Computed values

- clean Si$_{0.5}$Ge$_{0.5}$(100)-p(2×2) with buckled dimers, Cl atom (in Cl5Si2; bonded to Si; Cl-Si 2.10 Å) of reacted Si2Cl6 (split into Cl5Si2 (on Ge) and Cl (on Si)), adsorption density 0.82 nm⁻²: r2SCAN on r2SCAN+rVV10 geometries (remark: one random arrangement of the alloy; other products may be lower) Bader charge of Cl (ground state) -0.72 e, Bader charge of Cl (with the core hole, counting its charge) -0.05 e, adsorbate's gain of Bader electrons with the core hole (which overstates the charge transfer) 0.22
- amorphous HfO$_2$ with 6.7 F atoms/nm², Cl atom (bonded to H, and to Hf of the surface; donating an H bond to F) of intact adsorbed HCl, adsorption density 0.84 nm⁻²: r2SCAN on r2SCAN+rVV10 geometries (remark: one small patch, and a learned potential made the glass; the surface is metastable, as it has a lower form; at best metastable, as a reacted form is lower) Bader charge of Cl (ground state) -0.38 e, Bader charge of Cl (with the core hole, counting its charge) 0.22 e, adsorbate's gain of Bader electrons with the core hole (which overstates the charge transfer) 0.15
- clean (0001) surface of hexagonal La$_2$O$_3$, Cl atom (bonded to 2 La of the surface) of reacted Si2Cl6 (split into Cl4Si2 (on La and O) and 2 × Cl (on La)), adsorption density 0.83 nm⁻²: r2SCAN on r2SCAN+rVV10 geometries (remark: other products may be lower; a little less sure, as it converged slowly) Bader charge of Cl (with the core hole, counting its charge) 0.01 e, adsorbate's gain of Bader electrons with the core hole (which overstates the charge transfer) 0.17
- NbAl3 [I4/mmm], interstitial Cl, another low site, Cl next to 3 Al and 2 Nb, 1.35 Å from the nearest ideal Al site: r2SCAN meta-GGA Bader charge of Cl -1.46 e, Bader volume of Cl 17.3 Å³
- Si-terminated bare CoSi$_2$(111) surface (outermost trilayer Si-Co-Si), Cl atom (in Cl5W; bonded to W, and to Si of the surface; one of 2 alike) of reacted WCl6 (split into Cl5W (on Co and Si) and Cl (on Si)), adsorption density 0.91 nm⁻²: r2SCAN on r2SCAN+rVV10 geometries (remark: other products may be lower) Bader charge of Cl (ground state) -0.67 e, Bader charge of Cl (with the core hole, counting its charge) -0.09 e, adsorbate's gain of Bader electrons with the core hole (which overstates the charge transfer) 0.65
- Ti2N [P42/mnm], Cl trapped at a vacancy of N, Cl next to 6 Ti: r2SCAN meta-GGA Bader charge of Cl -1.55 e, Bader volume of Cl 17.1 Å³
- distorted cubic TaN(100) without adsorbates, Cl atom (bonded to Ta of the surface) of reacted GaCl3 (split into Cl2Ga (on Ta) and Cl (on Ta)), adsorption density 0.65 nm⁻²: r2SCAN on r2SCAN+rVV10 geometries (remark: the thin slab distorts; the surface is metastable, as it has a lower form; other products may be lower) Bader charge of Cl (ground state) -0.67 e, Bader charge of Cl (with the core hole, counting its charge) -0.01 e, adsorbate's gain of Bader electrons with the core hole (which overstates the charge transfer) 0.46
- monoclinic ZrO$_2$(010) sandwiched between TiN(001) electrodes with an excess of 5.5 O atoms/nm², added Cl atom (bonded to 5 Ti at 2.45 to 2.50 Å; in the electrode's outer plane) at Cl on N's site (in the electrode's outer plane) in a stack: r2SCAN meta-GGA (remark: one small model of the interface) Bader charge of Cl (ground state) -0.75 e
- (2×1)-reconstructed Ge(100) surface with each dimer atom capped by one H, Cl atom (bonded to Ge of the surface) of the adsorbed product of the step Ge-H* + BCl3 → Ge-Cl* + BHCl2, adsorption density 0.78 nm⁻²: r2SCAN on r2SCAN+rVV10 geometries (remark: the product may have lower forms) Bader charge of Cl (ground state) -0.57 e, Bader charge of Cl (with the core hole, counting its charge) 0.08 e, adsorbate's gain of Bader electrons with the core hole (which overstates the charge transfer) 0.36